Calculated properties

We ran PBEsol on trigonal C2 Si1 Ta1 (space group P3m1) (+2.4% biaxial strain in the (0001) plane, other dimensions held) and found that its avg. NN distance rNN is 1.985 Å, its shortest C–neighbor distance in the first coordination shell is 1.921 Å and its maximum first-shell C–neighbour separation r_max is 2.153 Å.